We ran r2SCAN on CdCu₃S₃Se [Pmm2, orthorhombic] and found that its ρ_calc is 5.013 g/cc, its average nearest-neighbor distance is 2.291 Å, its length of lattice vector a is 3.826 Å, its lattice parameter b is 3.844 Å, its length of lattice vector c is 10.77 Å and its mean distance d_avg of the 4 nearest atoms from the Cu site is 2.291 Å.
When SrMg₄O₅ [C2/m, monoclinic] is calculated with PBEsol, the ρ_calc is 3.937 g/cc, the average nearest-neighbor distance is 2.110 Å, the length of lattice vector a is 10.18 Å, the lattice parameter b is 3.071 Å, the length of lattice vector c is 7.991 Å and the angle β between the conventional lattice vectors a and c is 116.6 °.
We ran r2SCAN on V₆Cr₅Tl [Immm, orthorhombic] and found that its ρ_calc is 8.148 g/cc, its average nearest-neighbor distance is 2.468 Å, its length of lattice vector a is 4.212 Å, its lattice parameter b is 5.999 Å, its length of lattice vector c is 12.42 Å and its mean distance d_avg of the 14 nearest atoms from the Tl site is 2.813 Å.
When ordered In₂Si₁.₅Ge₀.₅O₇ [R-3m, rhombohedral] is calculated with HSE06, the ρ_calc is 6.514 g/cc, the average nearest-neighbor distance is 1.871 Å, the length of lattice vector a is 6.654 Å, the length of lattice vector c is 16.76 Å and the avg. 1NN shell distance (In site) is 2.284 Å.
We ran r2SCAN on Ba₅B₃O₉F [Cm, monoclinic] and found that its ρ_calc is 4.681 g/cc, its average nearest-neighbor distance is 1.802 Å, its length of lattice vector a is 8.890 Å, its lattice parameter b is 17.39 Å, its length of lattice vector c is 4.142 Å and its angle β between the conventional lattice vectors a and c is 102.3 °.
When SnTeSe₄ [C2/m, monoclinic] is calculated with r²SCAN+D3(BJ), the ρ_calc is 5.776 g/cc, the average nearest-neighbor distance is 2.739 Å, the length of lattice vector a is 14.09 Å, the lattice parameter b is 3.885 Å, the length of lattice vector c is 6.711 Å and the angle β between the conventional lattice vectors a and c is 118.4 °.
When VZnCd₂In₃ [C2/m, monoclinic] is calculated with PBEsol, the ρ_calc is 7.921 g/cc, the average nearest-neighbor distance is 2.902 Å, the length of lattice vector a is 9.998 Å, the lattice parameter b is 5.902 Å, the length of lattice vector c is 5.919 Å and the angle β between the conventional lattice vectors a and c is 124.6 °.
When Nb2CoNiSi2 [R-3m] is calculated with r2SCAN, the ρ_calc is 6.509 g/cc, the average nearest-neighbor distance is 2.399 Å, the length of lattice vector a is 3.808 Å, the length of lattice vector c is 21.92 Å and the mean distance d_avg of the 10 nearest atoms from the Nb site is 2.775 Å.